DFT results

Stillinger-Weber (force field) run on ordered Cd0.8Zn0.2S0.6Se0.4 in R3m, +1.6% biaxial strain in the (0001) plane finished: energy relative to the unstrained cell = 5.290 meV/atom, mean in-plane stress, positive in tension = 2.091 GPa
r²SCAN run on MgLa2WO6 in R-3, +3.6% biaxial strain in the (11-20) plane finished: energy relative to the unstrained cell = 22.64 meV/atom, mean in-plane stress, positive in tension = 4.042 GPa
PET-OMat-S+D3(BJ) (machine-learned potential) run on chalcopyrite BeSiN2, +2.4% uniaxial strain along [001], other dimensions held finished: energy relative to the unstrained cell = 6.039 meV/atom, uniaxial stress, positive in tension = 9.606 GPa
SevenNet-l3i5 (machine-learned potential) run on naquite (FeSi), +1% biaxial strain in the (111) plane finished: energy relative to the unstrained cell = 2.191 meV/atom, mean in-plane stress, positive in tension = 3.122 GPa
r²SCAN+D3(BJ) run on SiO2 in P6222, -0.75% uniaxial strain along [1-100] finished: energy relative to the unstrained cell = 0.384 meV/atom, uniaxial stress, positive in tension = -0.974 GPa
GGA-PBE run on RbAuC2N2 in R-3, -1.6% biaxial strain in the (0001) plane finished: energy relative to the unstrained cell = 0.581 meV/atom, mean in-plane stress, positive in tension = -0.141 GPa
GGA-PBE run on ordered Cd0.5Hg0.5Se in P-4m2, -4.5% biaxial strain in the (001) plane finished: energy relative to the unstrained cell = 16.46 meV/atom, mean in-plane stress, positive in tension = -1.940 GPa
GGA-PBE run on ordered Hf0.75Ti0.25N in Pmm2, -2.25% uniaxial strain along [001], other dimensions held finished: energy relative to the unstrained cell = 9.655 meV/atom, uniaxial stress, positive in tension = -12.28 GPa
PET-OMAD-S (machine-learned potential) run on Ag5CuIn2 in Pmm2, +3% uniaxial strain along [010], other dimensions held finished: energy relative to the unstrained cell = 5.251 meV/atom, uniaxial stress, positive in tension = 3.197 GPa
GGA-PBEsol run on W2MoSi6 in C222, +2% biaxial strain in the (001) plane finished: energy relative to the unstrained cell = 13.57 meV/atom, mean in-plane stress, positive in tension = 7.897 GPa
r²SCAN run on fluorite-type SrF2, +1% biaxial strain in the (110) plane, other dimensions held finished: energy relative to the unstrained cell = 1.730 meV/atom, mean in-plane stress, positive in tension = 1.628 GPa
PET-OMat-S (machine-learned potential) run on SnO, 2D sheet, -1.5% uniaxial strain along a shortest lattice vector finished: energy relative to the unstrained cell = -0.028 meV/atom, uniaxial stress, positive in tension = -0.007 N/m